- amorphous In-Zn-O with In:Zn = 2:1, Zn atom (bonded to 5 O at 1.88 to 2.29 Å), quenched sample no. 8, free of defects: HSE06 on r²SCAN geometries (remark: such values missed their lab check; a learned potential made the glass) quadrupole coupling C_Q of ⁶⁷Zn -21.3 MHz
- amorphous Ga-Zn oxide (Ga:Zn = 1:2), Zn atom (bonded to 4 O; 3.00 Å from the defect) at interstitial H (charge -1; as H on metal; nearest metals Zn at 1.6 Å, Zn at 2.0 Å, Zn at 2.7 Å, Zn at 2.9 Å and Zn at 3.0 Å): LAK on r²SCAN geometries (remark: such values missed their lab check; a learned potential made the glass; usually not the lowest form at this charge; includes a lasting rearrangement of the glass) quadrupole coupling C_Q of ⁶⁷Zn 39.2 MHz